DFT results

At the ωB97X-D3(BJ) level, gaseous HfMeCl3⁻ (doublet, anion of: trichloro(methyl)hafnium) shows a Hf–C distance of 2.248 Å, a centre-to-ligand Hf–Cl distance of 2.439 Å, a smallest C–Hf–Cl bond angle of 94 °, a maximum bond angle θ(C-Hf-Cl) of 135 °, a smallest Cl–Hf–Cl valence angle of 99 ° and a maximum bond angle θ(Cl-Hf-Cl) of 147 °.
At the ωB97X-D3(BJ) level, the transition state of the gas-phase reaction Hf(CH3)2Cp2 + SiF(OSiH3)3 → Hf(CH3)Cp2F + Si(CH3)(OSiH3)3 (singlet path; second reactant: a molecular model of a fluoride; surface modeled: silica) shows a distance between the Hf and C atoms of the bond being broken of 2.31 Å, a Mayer bond order of the breaking Hf–C bond of 0.77, a distance between the Si and F atoms of the bond being broken of 1.63 Å, a Mayer bond order of the breaking Si–F bond of 0.91, a Hf···F separation in the nascent bond of 2.63 Å and a MBO(Hf···F) for the bond being formed of 0.11.
According to ωB97X-D3(BJ), the reactant complex of the gas-phase reaction Hf(MeCp)2(CH3)2 + HOSiH2OSiH2OH → Hf(OSiH2OSiH2OH)(MeCp)(CH3)2 + MeCpH (singlet; second reactant: a molecular model of a pair of neighbouring silanols; surface modeled: silica; MeCpH: 1-methylcyclopentadiene) has a Hf-C bond length (bond that breaks during the reaction) of 2.48 Å, a MBO(Hf–C) for the bond broken during the reaction of 1.54, a H-O bond length (bond that breaks during the reaction) of 0.97 Å, a MBO(H–O) for the bond broken during the reaction of 0.91, a Hf-O bond distance (bond that forms during the reaction) of 5.34 Å and a Mayer bond order of the new Hf–O bond made by the reaction of 0.00.
At the ωB97X-D3(BJ) level, the gas-phase reaction Hf(N(CH3)2)3Cp + C6H5OH → Hf(OC6H5)(N(CH3)2)3 + CpH (second reactant: a molecular model of a phenolic hydroxyl; surface modeled: an oxidised carbon mask, or a resist) shows a Hf–C interatomic distance for the bond that reacts in the first reactant of 2.51 Å, a Hf-C Mayer BO (reacting bond, reactant 1) of 1.60, a Hf partial charge in the first reactant (Hirshfeld scheme) of 0.63 e, a second reactant's reacting H–O bond length of 0.96 Å and a Mayer bond order (MBO) of the reactive H–O bond in the second reactant of 0.96.
According to ωB97X-D3(BJ), the gas-phase reaction HfCp2Cl2 + cyclo[NHSiH2NHSiH2] → Hf(NHSiH2NHSiH2(cyclo[CHCHCHCHCH]))CpCl2 (second reactant: a molecular model of a silazane ring of two Si; surface modeled: silicon nitride) (remark: the new group bends back onto the metal, which a surface may not allow) has a separation in the product of the hafnium and carbon atoms whose bond was cleaved of 4.48 Å, a Hf–C Mayer bond order in the product (broken bond) of 0.00, a length of the newly formed Hf–N bond in the product of 2.09 Å, a Mayer bond order (MBO) of the newly formed Hf–N bond in the product of 0.97, a length of the newly formed Si–C bond in the product of 1.89 Å and a Mayer bond order (MBO) of the newly formed Si–C bond in the product of 0.94.
According to ωB97X-D3(BJ), the transition state of the gas-phase reaction Hf(MeCp)2(CH3)2 + Si(OH)2(OSiH3)2 → Hf(OSi(OH)(OSiH3)2)(MeCp)(CH3)2 + MeCpH (singlet path; second reactant: a molecular model of a geminal silanol; surface modeled: silica; MeCpH: 1-methylcyclopentadiene) has a distance between the Hf and C atoms of the bond being broken of 2.60 Å, a Mayer bond order of the breaking Hf–C bond of 0.76, a distance between the H and O atoms of the bond being broken of 1.24 Å, a Mayer bond order of the breaking H–O bond of 0.35, a Hf···O separation in the nascent bond of 2.14 Å and a MBO(Hf···O) for the bond being formed of 0.50.
According to ωB97X-D3(BJ), the gas-phase reaction HfCp2Cl2 + B(OH)(OSiH3)2 → Hf(OB(OSiH3)2)CpCl2 + CpH (second reactant: a molecular model of boron's hydroxyl; surface modeled: silica) has a Hf–C interatomic distance for the bond that reacts in the first reactant of 2.48 Å, a Hf-C Mayer BO (reacting bond, reactant 1) of 1.80, a Hf partial charge in the first reactant (Hirshfeld scheme) of 0.51 e, a second reactant's reacting H–O bond length of 0.96 Å and a Mayer bond order (MBO) of the reactive H–O bond in the second reactant of 0.91.
At the ωB97X-D3(BJ) level, the transition state of the gas-phase reaction Hf(MeCp)2(CH3)2 + B(OH)(OSiH3)2 → Hf(OB(OSiH3)2)(MeCp)2(CH3) + CH4 (singlet path; second reactant: a molecular model of boron's hydroxyl; surface modeled: silica) shows a distance between the Hf and C atoms of the bond being broken of 2.53 Å, a Mayer bond order of the breaking Hf–C bond of 0.72, a distance between the H and O atoms of the bond being broken of 1.10 Å, a Mayer bond order of the breaking H–O bond of 0.52, a Hf···O separation in the nascent bond of 2.39 Å and a MBO(Hf···O) for the bond being formed of 0.26.